Calculated properties

According to WC, NbHf3O8 (Amm2, no. 38) (+2.25% (001) biaxial strain) has an energy relative to the unstrained cell of 19.71 meV/atom and a mean in-plane stress, positive in tension of 12.80 GPa.